{"compound": "cubic BN", "space_group": "No. 216", "system": "chromium-on-boron substitution, most stable geometry for each charge state", "method": "r2SCAN", "remark": "not checked against measurements", "relaxation volume in charge state 0 [Å³]": 10.4, "lower bound over defect orientations of the formation energy change per unit tensile biaxial strain in the (001) plane, defect charge 0 [meV/%]": -449, "maximum dE_f/dε over defect orientations for biaxial tensile strain in the (001) plane, charge state 0 [meV/%]": -377, "lowest slope of formation energy vs. tensile strain among defect orientations, uniaxial stress along [110], charge 0 [meV/%]": -289, "rate of change of the formation energy with uniaxial-stress tensile strain along [110], q = 0, highest value over orientations [meV/%]": -162}
{"compound": "hcp Ru", "space_group": "P63/mmc", "system": "Ir on Ru's site", "method": "r2SCAN", "remark": "the same calculation in PBEsol missed its lab check", "defect relaxation volume [Å³]": 0.7, "slope of the defect formation energy versus biaxial strain in the (001) plane (tensile positive) [meV/%]": -16, "∂E_form/∂ε for [100] uniaxial loading with free lateral relaxation, tensile strain positive [meV/%]": -6}
{"compound": "beta-Si3N4", "space_group": "No. 176", "system": "interstitial tantalum atom, most stable geometry for each charge state", "method": "r2SCAN", "remark": "not checked against measurements", "relaxation volume for q = +2, EF at the VBM [Å³]": 4.1, "relaxation volume ΔV_rel of the +2 charge state, Fermi energy at the conduction band edge [Å³]": 8.7}
{"compound": "B2 RuAl", "system": "tungsten-on-aluminum substitution", "method": "RPBE", "remark": "not checked against measurements", "defect relaxation volume [Å³]": 3.1, "slope of the defect formation energy versus biaxial strain in the (001) plane (tensile positive) [meV/%]": -39, "∂E_form/∂ε for [100] uniaxial loading with free lateral relaxation, tensile strain positive [meV/%]": -13}
{"compound": "3C-SiC", "space_group": "No. 216", "system": "interstitial titanium atom, minimum-energy geometry along the jump path", "method": "r2SCAN", "remark": "not checked against measurements", "relaxation volume for q = +4, EF at the VBM [Å³]": 17.3, "relaxation volume ΔV_rel of the +4 charge state, Fermi energy at the conduction band edge [Å³]": 15.5}
{"compound": "PtAl2", "space_group": "Fm-3m", "system": "N migration by the interstitial mechanism, at the highest saddle for diffusion in three dimensions, N next to 2 Al and 1 Pt", "method": "r2SCAN", "remark": "rough, from a coarse k-mesh", "defect relaxation volume [Å³]": 8.9}
{"compound": "zircon-type HfSiO4", "system": "hydrogen-fluorine pair (H_i–F_O), most stable geometry for each charge state", "method": "HSE06", "remark": "the pair may not be bound; not checked against measurements", "relaxation volume for q = +2, EF at the VBM [Å³]": 3.7, "relaxation volume ΔV_rel of the +2 charge state, Fermi energy at the conduction band edge [Å³]": 11.6, "dE_f/dε_∥ ((001) biaxial strain, tension positive, charge state +2, EF = E_VBM) [meV/%]": -56, "lowest slope of formation energy vs. tensile strain among defect orientations, uniaxial stress along [100], charge +2, Fermi level at the valence band maximum [meV/%]": -28, "max. dE_f/dε over orientations (uniaxial stress ∥ [100], tensile ε > 0, q = +2, EF = E_VBM) [meV/%]": -26}
{"compound": "monoclinic InGaZnO4", "space_group": "No. 10", "system": "hydrogen-vacancy pair (H_i–V_In), cation-ordered supercell, global-minimum configuration found per charge state", "method": "r2SCAN", "remark": "not checked against measurements", "relaxation volume for q = -2, EF at the VBM [Å³]": -1.2, "relaxation volume ΔV_rel of the -2 charge state, Fermi energy at the conduction band edge [Å³]": -7.5, "dE_f/dε_∥ ((001) biaxial strain, tension positive, charge state -2, EF = E_VBM) [meV/%]": -20, "strain sensitivity of the charged-state formation energy at the VBM, q = -2, uniaxial tensile stress along [100], signed per unit tensile strain [meV/%]": 19}